DFT results

Crystal & System & Method & Remark & Energetically favored charge state across the whole bandgap of monolayer (ML) MoS$_2$ [e] \\
\hline
near-interface V_S–O defect in an a-HfO$_2$/ML MoS$_2$ stack & 1.5 Å from interface 1 in monolayer MoS$_2$ & HSE06+D3(BJ) & one site in one model; shallow levels aren't counted & 0.00 \\
non-bridging O bonded to one Si, replaced by F, near the interface of a-SiO$_2$ on single-layer MoS$_2$ & 1.5 Å deep in a-SiO$_2$, measured from interface 1 & r2SCAN+rVV10 & one site in one model; shallow levels aren't counted & 0.00 \\
interstitial O near the interface of amorphous Al2O3 on monolayer MoS2 & 0.2 Å into the monolayer MoS2 from interface 1, bonded to 1 S at charge 0, bonded to 1 Al + 1 S at charge -2 & HISS & one site in one model; shallow levels aren't counted; includes a wider rearrangement of the stack & 0.00 \\